[optB88-vdW] LaOH (space group Fddd), at 3 GPa: average volume per atom = 17.0 Å3/atom